r2SCAN+rVV10 predicts that Cl on Sb's site in Al2SbAs (P-4m2) (an ordered alloy) has a Bader charge on Cl for defect charge state q = +2 of -0.92 e and a Bader charge on Cl for defect charge state q = 0 of -0.96 e.